DFT results

Compound	Space group	Case	Functional	Remark	Work function [eV]	expt.
nickel (553) surface	#225	vicinal to (111), no surface reconstruction	GGA-PBEsol	not checked against measurements	4.95	Ni (fcc, Fm-3m): work function = 5 eV (photoelectric)